Computed values

Within transition-state theory on optB88-vdW//r2SCAN+rVV10, the reaction O-[C4H12NSi]* + MoO2Cl2 → O-MoOCl2(O[C4H12NSi])* at a full inhibitor layer of bis(dimethylamino)dimethylsilane (bound by SiMe2(NMe2)2 + H* → SiC4H12N* + C2H7N; 0.7 per nm²) on methyl-terminated amorphous SiO2 with residual OH (2.8 Si-CH3 and 1.4 OH per nm²), a model of SiOCH (1.45 nm² cell, gas at 10 Pa) (remark: not checked against measurements; from a constrained structure, not a true saddle; one patch of a glass that a learned potential made; the slab may have a lower form; with estimated vibrations) is found to have a lg(k/s⁻¹) for the reaction starting from the adsorbed state, 400 °C of -0.6.